calcite-type InBO3 (R-3c) / r²SCAN / most intense Raman peak: 358 cm-1 / Raman peak area percent (strongest line): 51 / scattering efficiency of the most intense Raman band: 28 ×10⁻⁹ per cm per sr / Raman scattering efficiency dS/dΩ summed over all modes: 54 ×10⁻⁹ per cm per sr / ⟨ε_∞⟩: 3.42